First-principles data

| Crystal | Space group | System | Method | Remark | Energy of substitution [eV] |
|---|---|---|---|---|---|
| ordered Si$_{0.5}$Ge$_{0.5}$ | Imm2, #44 | P atom occupying a Ge lattice site (next to 3 Ge and 1 Si), -1% biaxial strain in the (001) plane ({10-10} of the parent hexagonal lattice), 1 in 16 substituted | optB88-vdW | doubtful: it includes the strain energy of another functional's geometry | 0.17 |
| manganomanganic oxide | I4$_{1}$/amd, #141 | Cu atom occupying a Mn lattice site (site 1 of 2), substituted fraction x = 1/12 | r2SCAN | not the ground state; doubtful: it includes the strain energy of another functional's geometry | 2.56 |
| WMoSe4 | P-6m2 | Fe substituting for Mo, under -1.6% of biaxial strain in the (0001) plane, 1 in 4 | PET-OMat-S (machine-learned potential) | doubtful: it includes the strain energy of another functional's geometry | 1.88 |
| Mg1 S3 Zn2 | R3m, #160 | In atom occupying a Zn lattice site (site 3 of 4), substituted fraction x = 1/16 | MACE-MPA-0 (machine-learned potential) | - | 0.61 |
| magnesium monoxide | - | Bi atom occupying a Mg lattice site, substituted fraction x = 1/16 | WC | doubtful: it includes the strain energy of another functional's geometry | 8.62 |
| Hf1 N1 Ti1 | Cmmm, #65 | Na atom occupying a Hf lattice site, substituted fraction x = 1/8 | r2SCAN | doubtful: it includes the strain energy of another functional's geometry | 3.15 |
| As5 Ga6 P1 | P3m1, #156 | Zn atom occupying a Ga lattice site (site 1 of 6), substituted fraction x = 1/18 | PET-OMat-S+D3(BJ) (machine-learned potential) | - | 0.44 |
| Se2 Sn1 Zn1 | R3m, #160 | Br atom occupying a Se lattice site (next to 3 Sn), substituted fraction x = 1/14 | PBE+D3(BJ) | - | 0.55 |
| ordered Hg$_{0.5}$Zn$_{0.5}$Te | R3m, #160 | In atom occupying a Zn lattice site, substituted fraction x = 1/7 | MACE-MPA-0+D3(BJ) (machine-learned potential) | - | 0.53 |
| YTaW4 | F-43m | Zr substituting for Ta, 1 in 4 | PET-OMat-S (machine-learned potential) | - | -0.47 |
| S1 Se1 Ti1 | - | Cl atom occupying a Se lattice site in a sheet, substituted fraction x = 1/12 | PBE | - | -0.86 |
| Ge2Si3C3Sn2 | P3m1 | P substituting for C (site 1 of 3), 1 in 9 | LDA | - | -0.23 |
| Y5Si3 | P63/mcm | In substituting for Si, 1 in 12 | r2SCAN | doubtful: it includes the strain energy of another functional's geometry | 0.87 |
| SnGe2C | R3m | Ga substituting for Ge (next to 3 Ge and 1 Sn), 1 in 14 | r2SCAN | doubtful: it includes the strain energy of another functional's geometry | 0.06 |
| fcc elemental ruthenium | - | Co on a lattice site, substituted fraction x = 1/27 | SevenNet-l3i5 (machine-learned potential) | - | 0.17 |
| Br6 Ge2 Mg1 | P$\bar{3}$m1, #164 | Ga atom occupying a Ge lattice site, substituted fraction x = 1/8 | rVV10 | - | 0.23 |